First-principles data

[rev-vdW-DF2] amorphous SiO2 with 4.1 OH per nm², band of the antisymmetric Si-Cl stretch of Cl bonded to Si (the lower in wavenumber of 2 such; one mode per cell) at the reacting site after the step O-H* + SiCl4 → O-SiCl3* + HCl, 1.5 nm² cell (remark: not checked against measurements; one small patch, and a learned potential made the glass; the product may have lower forms): IR band intensity per simulation cell (electric field along the surface normal) = 57 km/mol
[DFT-PBEsol] amorphous InGaZnO4 with a surface OH density of 6.9 nm⁻², band of the O-H stretch of hydrogen-bonded OH bonded to Ga and In (one mode per cell) at the reacting site before the step O-AlCl2* + H2O → O-AlCl(OH)* + HCl (earlier: AlCl3 monomer binds at O-H and loses Cl as HCl), slab model with a cell area of 1.2 nm² (remark: not checked against measurements; one small patch, and a learned potential made the glass): IR band intensity per simulation cell (electric field along the surface normal) = 15 km/mol
[DFT-PBEsol] hydroxylated monoclinic HfO2(001), with 7.6 bridging OH per nm², band of the bend of OH bonded to three Hf (mixed with the bend of OH bonded to two Hf; the lower in wavenumber of 2 such; one mode per cell) at the reacting site before the step O-H* + O-HfCl3* → (O)2HfCl2* + HCl (earlier: HfCl4 binds at O-H and loses Cl as HCl; one surface proton had also moved), 1.1 nm² cell (remark: not checked against measurements; less sure, as it couples to atoms that were held): IR band intensity per simulation cell (electric field along the surface normal) = 0.2 km/mol
[rev-vdW-DF2] β-Si3N4(0001) with 6.0 NH2 and 6.0 NH per nm², band of the Si-N stretch of NH2 bonded to Si (2 modes per cell) at the reacting site before the step N-H* + SiMe2(NMe2)2 → N-SiMe(NMe2)2* + CH4, 1.5 nm² cell (remark: not checked against measurements): IR band intensity per simulation cell (electric field along the surface normal) = 39 km/mol
[r²SCAN+rVV10] clean, 2×1-reconstructed (001) face of silicon, band of the Si-H stretch of SiH2 bonded to C and Si (2 modes per cell) at the reacting site after the step SiH3CH3(g) → SiH2CH3* + H* (at the two atoms of one dimer (bare Si and bare Si)), slab model with a cell area of 2.4 nm² (remark: not checked against measurements; the product may have lower forms): IR band intensity per simulation cell (electric field along the surface normal) = 14 km/mol
[rev-vdW-DF2] uncovered (0001) face of ruthenium, band of the Al-O stretch of O bonded to Al, C and Ru (one mode per cell) at the reacting site after the step AlMe2(OiPr) → AlMe(OiPr)* + Me*, slab model with a cell area of 1.0 nm² (remark: not checked against measurements; the product may have lower forms): IR band intensity per simulation cell (electric field along the surface normal) = 1.7 km/mol
[DFT-PBEsol] Ge(100)-(2×1), with one SH and one H on each dimer, and every SH on the same side of the row, band of the torsion of SH bonded to Ge (one mode per cell) at the reacting site after the step S-H* + SiMe3(NMe2) → S-SiMe3* + HNMe2, 1.3 nm² cell (remark: not checked against measurements; the product may have lower forms): IR band intensity per simulation cell (electric field along the surface normal) = 1.3 km/mol
[rev-vdW-DF2] bare W(110), band of the in-plane vibration of H bonded to three W (mixed with the up-and-down vibration of H bonded to three W; the higher in wavenumber of 2 such; one mode per cell) at the reacting site after the step EtSH → SEt* + H* (EtSH dissociates at a bond to H), 1.1 nm² cell (remark: not checked against measurements; the product may have lower forms): IR band intensity per simulation cell (electric field along the surface normal) = 0.1 km/mol